Calculations on CoPtNi2Si4 (Amm2, no. 38) (Amm2 chemical order, 60% hetero-pairs) with optB86b-vdW (remark: doubtful: it includes the strain energy of another functional's geometry) yield a relative energy taking the I4mm atomic ordering with 100% unlike-species pairs as zero of -0.044 meV/atom.